Simulation summary

Task: estimate the DFT-r2SCAN result for B_Ga-Li_Ga in gallium mononitride (GaN) (charge -2, C1 symmetry, local vibrational mode: the 8th highest of 8 found about its light atoms, in a phonon gap) (remark: its lab check passed, but had no case like this; further local modes may be missing).
Answer: ¹¹B→¹⁰B isotope shift of the harmonic frequency for the defect's B atom 1.8 cm⁻¹ and isotopic shift in harmonic frequency on replacing ¹⁴N with ¹⁵N at a site 1.55 Å from the defect's B -5.0 cm⁻¹

Task: estimate the DFT-r2SCAN result for an O atom (bonded to 2 In and 2 Zn; 3.42 Å from the defect) at an O vacancy with one H 3.5 Å away (charge -1; as H on metal; the missing O was bonded to 1 In and 3 Zn; the metals nearest to the vacant site are Zn at 1.5 Å, Zn at 2.0 Å, Zn at 2.1 Å, In at 2.1 Å and In at 3.5 Å) in amorphous In-Zn oxide (In:Zn = 1:3) (remark: such values missed their lab check; a learned potential made the glass; it may ionize in a larger cell; metals trap two of the electrons, and in HSE06 such forms are almost never as stable as charge +1).
Answer: ¹⁷O quadrupole coupling C_Q (eQV_zz/h) 1.56 MHz and ηQ 0.85

Q: What does rev-vdW-DF2 give for near-surface diffusion of O deeper into Ni/Si-terminated NiSi(010) (lattice setting b < a < c, 1.7 × 10¹⁴ O atoms/cm², initial state the most stable site at depth ≤ 2.15 Å, final state the most stable site at depth 2.15–4.3 Å) (remark: not checked against measurements; rough, as the saddle is mainly a motion of other atoms; the saddle leads to a state with a displaced host atom)?
A: The ZPE(TS) − ZPE(IS) is -0.02 eV and the frequency prefactor evaluated at 300 °C is 7e+12 s⁻¹.

Task: estimate the BEEF-vdW on rescaled rev-vdW-DF2 geometries result for atomic phosphorus adsorbed on the Al–Ru-terminated (110) surface of RuAl (1.3 × 10¹⁴ P atoms/cm², lowest-energy position) (remark: the same calculation in rev-vdW-DF2 missed its lab check on pure metals).
Answer: ΔE_P = E(P*) + (3/2) E(H2, gas) − E(*) − E(PH3, gas) -1.91 eV